Simulation summary

a mean-field microkinetic model on r²SCAN+rVV10//rev-vdW-DF2 (worse than guessing on published processes) gives Rh thermal ALD on the Rh(111) surface with Rh(acac)3 as the precursor and CH3CH2OH as the co-reactant (doses: 10 Pa for 2 s then 100 Pa for 10 s, with 5 s purges, acac: acetylacetonate) (remark: this model missed its lab check; the model has no sink for the precursor's carbon, so any that stays limits growth; the slab's lower magnetic state isn't used; no growth of Rh, with solid C favoured; that may be false, as this functional puts deposition too far uphill) a net Rh growth per cycle at 100 °C of 0.00 atoms/nm², a net Rh growth per cycle at 200 °C of 0.00 atoms/nm², a net Rh growth per cycle at 300 °C of 0.00 atoms/nm² and a net Rh growth per cycle at 400 °C of 0.00 atoms/nm².

a mean-field microkinetic model on RPBE//rev-vdW-DF2 (worse than guessing on published processes) gives thermal RhSi ALD (first pulse: RhH(PF3)4, second pulse: SiH3N(CH3)2, substrate: Si-terminated RhSi(011), prototype: MnP, axes: b < a < c) (doses: 10 Pa for 2 s then 100 Pa for 10 s, with 5 s purges) (remark: this model missed its lab check; growth from the precursor alone may be false; saturation is unsure, as dense layers rebuild the surface; no growth of RhSi; that may be false, as this functional puts deposition too far uphill) a net Rh growth per cycle at 100 °C of 0.00 atoms/nm², a net Si growth per cycle at 100 °C of 0.00 atoms/nm², a net Rh growth per cycle at 200 °C of 0.00 atoms/nm², a net Si growth per cycle at 200 °C of 0.00 atoms/nm², a net Rh growth per cycle at 300 °C of 0.00 atoms/nm² and a net Si growth per cycle at 300 °C of 0.00 atoms/nm².